Computed values

Calculations on the (110) surface of ZrAu (P4/nmm) with DFT-r2SCAN yield a work function of 4.2 eV.
Calculations on CaSiF6 (P63/m) with DFT-r2SCAN yield a bulk modulus of 20 GPa.